{"formula": "CuRh5Y6", "sg": "Cmmm", "xc": "DFT (PBEsol)", "lowest optical phonon at the zone centre (negative if imaginary) [cm⁻¹]": 66.97}
{"formula": "Ga2IrSc", "sg": "P21/m", "xc": "PET-OMAD-S (machine-learned potential)", "lowest optical phonon at the zone centre (negative if imaginary) [cm⁻¹]": 74.45}
{"formula": "AlTi4Sb", "sg": "C2/m", "xc": "MACE-MPA-0 (machine-learned potential)", "lowest optical phonon at the zone centre (negative if imaginary) [cm⁻¹]": 108.6}
{"formula": "SrBaPBr", "sg": "R3m", "xc": "DFT (PBEsol)", "lowest optical phonon at the zone centre (negative if imaginary) [cm⁻¹]": 68.11}